scandium indium aluminum carbide Sc$_2$InAlC (P4/mmm); WC; mean density of states in a window of roughly ±0.2 eV centred on E$_F$ 0.192 states/eV per atom
ScAgNiSn intermetallic (F$\bar{4}$3m); WC; mean density of states in a window of roughly ±0.2 eV centred on E$_F$ 0.426 states/eV per atom; average Fermi velocity 4.472 10⁵ m/s
TiAgZn intermetallic (P$\bar{6}$m2); DFT-LDA; mean density of states in a window of roughly ±0.2 eV centred on E$_F$ 0.596 states/eV per atom; average Fermi velocity 3.561 10⁵ m/s
SnGe (P-6m2), +0.75% uniaxial strain along [0001]; MS0; mean density of states in a window of roughly ±0.2 eV centred on E$_F$ 0.030 states/eV per atom
Pd$_5$Zn intermetallic (P$\bar{6}$2m); mBEEF; mean density of states in a window of roughly ±0.2 eV centred on E$_F$ 1.392 states/eV per atom
GeZr$_3$C$_3$Sn (Amm2); DFT (PBEsol); mean density of states in a window of roughly ±0.2 eV centred on E$_F$ 0.360 states/eV per atom
Ca$_2$Co$_3$Au intermetallic (R$\bar{3}$m); vdW-DF-C09; mean density of states in a window of roughly ±0.2 eV centred on E$_F$ 0.849 states/eV per atom; electron spin polarization in an energy window around E$_F$ -52.20 %; largest single-site spin moment (m$_{max}$) 1.277 μB
Si$_3$C (P$\bar{3}$m1), +3% uniaxial strain along [11-20]; vdW-DF2; mean density of states in a window of roughly ±0.2 eV centred on E$_F$ 0.096 states/eV per atom; energy relative to the unstrained structure 6.808 meV atom⁻¹; longitudinal stress in uniaxial tension (+) or compression (−) 4.745 GPa